First-principles data

DFT-PBEsol run on chalcopyrite zinc tin phosphide (I-42d), under biaxial strain of +1% in the (001) plane finished: strain normal to the (001) plane = -0.995 %
DFT-r2SCAN run on In2CuAgTe4 (I-42m), under biaxial strain of +2% in the (001) plane finished: strain normal to the (001) plane = -2.604 %
DFT-HSE06 run on ordered In0.5Al0.5Sb (P-4m2), under biaxial strain of -0.8% in the (001) plane finished: strain normal to the (001) plane = 0.780 %
DFT-r2SCAN run on ordered ZnS0.5Se0.5 (P-4m2), under biaxial strain of +1.6% in the (001) plane finished: strain normal to the (001) plane = -1.934 %
DFT-r2SCAN run on PdTa (P4/nmm), under biaxial strain of +1.5% in the (001) plane finished: strain normal to the (001) plane = -1.614 %
DFT-r2SCAN run on Al2CO (aluminum monoxycarbide) (P-4m2), under biaxial strain of +2% in the (001) plane finished: strain normal to the (001) plane = -2.873 %
DFT-r2SCAN run on AlB4N5 (I-4m2), under biaxial strain of -1.5% in the (001) plane finished: strain normal to the (001) plane = 0.715 %
DFT-HSE06 run on LaTaO4 (lanthanum tantalate) (I41/a), under biaxial strain of +1.2% in the (001) plane finished: strain normal to the (001) plane = -0.983 %
DFT-r2SCAN run on GaIn2P3 (I-4m2), under biaxial strain of -0.75% in the (001) plane finished: strain normal to the (001) plane = 0.743 %
DFT-r2SCAN run on ordered Ge0.125Si0.875 (P-4m2), under biaxial strain of +1.5% in the (001) plane finished: strain normal to the (001) plane = -1.105 %
DFT-HSE06 run on reidite (zirconium silicate) (I41/a), under biaxial strain of +1.6% in the (001) plane finished: strain normal to the (001) plane = -1.431 %
DFT-HSE06 run on RuCaO4 (I41/a), under biaxial strain of -0.5% in the (001) plane finished: strain normal to the (001) plane = 0.430 %